ZrPtS₄ (P-1); r²SCAN+SOC (remark: doubtful: it includes the strain energy of another functional's geometry); formation energy: -1.07 eV/atom
SnGe3Si2N8 (Pm); GLLB-SC; electron effective mass: 0.30 m_e